Calculated properties

| formula | space group | case | functional | remark | result |
|---|---|---|---|---|---|
| gaseous MoO(NH2) | - | name: amidooxomolybdenum | binary-encounter-Bethe (BEB) theory on G0W0 levels//ωB97X-D3(BJ) | not checked against measurements | maximum total electron-impact ionization cross section 10.1 Å²; electron energy at which the ionization cross section peaks 76 eV |
| otherwise clean GaSb(110) | - | reaction H2(g) + Cl* → H* + HCl(g) (exchange with a surface group; the molecule's H atom bonds to the surface group's Cl atom, and the rest of the molecule stays on the surface) at a surface Ga atom, a neighbouring Sb bears H, 1.58 nm² cell | r2SCAN+rVV10 | - | TS distance between the H and Cl atoms that become bonded 1.43 Å; R(H-H) in the transition-state geometry, bond broken 1.26 Å; TS bond length of the Ga–Cl bond that is cleaved 2.67 Å; minimum possible magnitude of the imaginary frequency at the saddle point 225 cm⁻¹ |
| initially clean α-Al2O3(1-102) slab in which 0.8 oxygen atoms per nm² have each been exchanged for 2 F | - | 1.22 nm² slab cell | RPBE//r2SCAN+rVV10 | - | vacuum level shift relative to the unmodified surface, referenced to the electrostatic potential deep in the slab 0.54 eV |
| cassiterite (SnO2) | - | substitutional Mn on the Sn site, uncharged, 3 unpaired e⁻ | PBEsol (partly with r2SCAN force constants) + T-matrix | not checked against measurements; leaves out scattering by the defect's spin or reorientation | f_res,min from the phonon scattering phase shifts, sharp or broad resonance 4.1 THz |
| amorphous multicomponent oxide with In, Ga and Zn cations in a mole ratio of 10:1:1 | - | O atom (bonded to 4 In; 3.61 Å from the defect) at interstitial H (charge -1; as a hydroxyl; nearest metals Ga at 2.5 Å, In at 2.7 Å, In at 2.9 Å, In at 2.9 Å and In at 2.9 Å) | r2SCAN | not checked against measurements; a learned potential made the glass; metals trap two of the electrons, and in HSE06 such forms are almost never as stable as charge +1; without the cell's charged background, about 0.2 eV higher per unit of positive charge; with the core hole its sign may differ | O 1s BE shift (initial state only) vs. mean O BE of the defect-free film -0.06 eV; initial-state oxygen 1s core-electron binding energy minus that of the same atom without the defect -0.01 eV |
| anatase (TiO2) | - | substitutional Co on the Ti site, charge 0, spin 1/2, about C2v symmetry, nucleus: O with 1 Co at 1.88 Å and 2 Ti at 1.94 to 2.00 Å, 1.88 Å from the atom with the most spin, mean of 2 alike | HSE06 | a lower, rearranged state exists | p-orbital spin population in the atom's PAW sphere 0.006 electrons |
| BAs | F-43m | interstitial O at the As core of the 30° Shockley partial, Burgers vector 1/6⟨112⟩, line along ⟨110⟩, glide plane (111), core structure: glide set, with its core atoms paired along the line, one defect per 13.5 Å of line | HSE06 on r2SCAN geometries | not checked against measurements | stable q (core site, EF − EV = Eg/2) 0.00 e; stable q (bulk site, EF − EV = Eg/2) 0.00 e |
| shorted MIM capacitor with a wurtzite Al0.67Sc0.33N(0001) dielectric and Mo(110) electrodes | - | 8 cation planes thick, ordered alloy with zigzag chains of the rarer cation, bcc Mo strained to fit the film, abrupt single-domain model, with Ta in place of the metal of the electrode's first plane at its top interface, polarized toward the top interface, at the interface that the polarization points away from | r2SCAN+rVV10 | not checked against measurements | areal density of contacts between scandium in the film and molybdenum in the electrode 15.7 per nm²; d_min(Sc_film–Mo_electrode) 2.74 Å; average Sc(film)–Mo(electrode) contact distance 3.28 Å |
| [Ru(C6H4O2)3]³⁻(aq) | - | octahedral, doublet, ligand bound by 6 phenolic O; ligand, in any protonation state: catecholate | B3LYP-D4/C-PCM with 12 explicit outer waters | - | mean Ru–O(phenolic) bond length 2.061 Å; number of H-bonds donated by the solute to the outer waters 0.00; number of H-bonds accepted from outer-shell waters 11 |
| InP | F-43m | ordered alloy with Be on 1 of 8 In sites, neutral In7BeP8 cell of symmetry F-43m, in tension along [111], other stresses relaxed | r2SCAN | - | transverse strain ε⊥ orthogonal to [1-10] and the load under an applied tensile strain of 1% -0.3 %; transverse strain ε⊥ orthogonal to [1-10] and the load under an applied tensile strain of 2.5% -0.7 %; transverse strain ε⊥ orthogonal to [1-10] and the load under an applied tensile strain of 5% -1.2 %; transverse strain ε⊥ orthogonal to [1-10] and the load under an applied tensile strain of 7.5% -1.7 %; transverse strain ε⊥ orthogonal to [1-10] and the load under an applied tensile strain of 8.8% -1.9 %; transverse strain ε⊥ orthogonal to [1-10] and the load under an applied tensile strain of 10% -2.0 % |
| Σ7(321)[-111] symmetric tilt GB of CsCl-type NiAl with Mn replacing Ni | - | solute coverage 3.26 atoms/nm² | r2SCAN + Landauer transport | this method missed its lab check on pure metals' clean boundaries; the functionals differ widely on the added resistance; what a magnetic solute adds depends strongly on the functional; may not be converged | spin-up specific resistance 1.30 fΩ m²; spin-down specific resistance 1.95 fΩ m² |
| Pd diffusion in bulk Ru | - | - | r2SCAN | this method missed its lab check | Em of the Pd–vacancy complex on Ru sites 2.38 eV |
| Al-site Zr at the [1-10] symmetric tilt Σ3 (112) grain boundary in CsCl-type RhAl | - | areal solute density 1/0.87 nm⁻² | PBEsol | not checked against measurements | free-surface minus interface segregation energy per solute atom (Rice-Wang, negative = embrittling), with the most stable site on either fracture surface -0.13 eV |
| 3-layer stack of α-In2Se3-type In2S3 (fourfold side down) in AbBcA BaAcB AbBcA stacking | - | bottom-up stacking notation, uppercase anions | r2SCAN+rVV10 | not checked against measurements; rough, as the gap is nearly or fully closed | VBM with respect to the top-side vacuum level (at 0.29 of the way from Γ to M) -7.413 eV; VBM weight on layer 1 from the bottom 0.00 %; VBM weight on layer 2 from the bottom 0.00 %; VBM weight on layer 3 from the bottom 100 %; Γ-valley conduction band edge Ec relative to the vacuum level on the upper side -7.451 eV; layer-projected weight of the conduction band minimum (CBM) on layer 1 from the bottom 0.00 % |
| reaction Ru(C6H6)(chd)* → Ru(C6H6)* + chd* on Al-terminated RuAl(100) precovered with 22.3 Ru per nm² | - | 1.61 nm² cell, chd: 1,3-cyclohexadiene | harmonic transition-state theory on rev-vdW-DF2 | this method missed its lab check on clean surfaces' barriers; the surface itself rearranges; an adsorbate's ring lies on the surface, and has nearly left its metal; it may split as it lands; the search may have missed a lower arrangement of the layer; no saddle, and the path may rise further; may be too fast, as any rise to the separated fragments isn't counted | 200 °C forward rate constant, log10(k/s⁻¹) -4.8; 300 °C forward rate constant, log10(k/s⁻¹) -1.6; 400 °C forward rate constant, log10(k/s⁻¹) 0.6 |
| amorphous HfO2 with 6.7 OH per nm², then modified (added HCl: 5.0 per nm²) | - | recoil ejection of HfCl3 from the surface, outward-normal kick to the whole HfCl3 group incl. shared ligands, 4 Hf-O and 1 Cl-Hf bonds to the surface, Hf 1.85 Å below the highest atom, 1.19 nm² cell, 0 K, one trajectory, 8.154 eV recoil, departing fragment = kicked atoms plus ligands that stayed on them, minus any that broke away | r2SCAN molecular dynamics | may be off, as the trajectory didn't conserve energy well; a learned potential made the glass | spin moment integrated in the departing fragment's atomic spheres at 360.56 fs 0.00 μ_B; spin moment integrated in the departing fragment's atomic spheres at 455.29 fs 0.00 μ_B |